Computed values

HSE06 run on As2Se3 in C2/m, substitutional O on the Se site (O_Se), lattice site 4i, frac. coords [0.27, 0, 0.33] finished: (0/2-) charge transition level above the VBM = 0.72 eV, (0/2-) charge transition level below the CBM = 0.28 eV
PBE0 run on corundum (Al2O3), O–Ga defect pair (O_i–Ga_Al) (remark: the host may rearrange around Ga_Al–O_i(+2)) finished: (2+/+) charge transition level above the VBM = 0.54 eV
r2SCAN+rVV10 with HSE06 band edges run on AgInP2Se6 in P-31c, substitutional S on the Se site (S_Se) finished: (+/0) charge transition level above the VBM = 0.10 eV, (+/0) charge transition level below the CBM = 1.35 eV
r2SCAN with HSE06 band edges run on Sr3InRhO6 in R-3c, substitutional Fe on the Rh site (Fe_Rh) finished: (+/0) charge transition level above the VBM = 0.87 eV, (+/0) charge transition level below the CBM = 2.45 eV
PBE0 run on HfZrO4 in Pc, Ta–La defect pair (Ta_Hf–La_Zr), atomically ordered alloy (remark: the host may rearrange around La_Zr–Ta_Hf(+2)) finished: (2+/+) charge transition level above the VBM = 0.79 eV
r2SCAN with HSE06 band edges run on KTaS5 in P21/c, substitutional P on the S site (P_S), site multiplicity 4, Wyckoff letter e, coordinates 0.45 0.08 0.05 finished: (+/0) charge transition level above the VBM = 0.60 eV, (+/0) charge transition level below the CBM = 1.82 eV, (0/-) charge transition level above the VBM = 1.00 eV, (0/-) charge transition level below the CBM = 1.42 eV
HSE06 run on PdGeSeS2 in C2/m, antisite Ge on the Pd sublattice (Ge_Pd) (remark: further charges may be stable) finished: (+/0) charge transition level above the VBM = 0.62 eV, (+/0) charge transition level below the CBM = 1.42 eV
r2SCAN with HSE06 band edges run on polar orthorhombic ZrO2, interstitial Fe (Fe_i) (remark: further charges may be stable) finished: (+/0) charge transition level above the VBM = 4.05 eV, (+/0) charge transition level below the CBM = 1.44 eV, (0/-) charge transition level above the VBM = 4.19 eV, (0/-) charge transition level below the CBM = 1.31 eV